Computed values

compound  space group  theory  result
Ba3FeMo2O9  P4mm  r2SCAN meta-GGA  largest atomic magnetic moment 3.70 μ_B; spontaneous magnetization 0.00 T; modulus of the electron spin polarization P(EF) 0.00 %; ferromagnetic stabilization energy relative to the lowest competing magnetic order -79.9 meV per magnetic atom
geikielite (MgTiO3)  R-3  MPB, on r²SCAN with the gap of HSE06  lower wavelength bound of a waveguide's anomalous-dispersion regime 628 nm